Computed values

KAcSiS4 (space group P21/m) by HSEsol => volume 26 Å³ per atom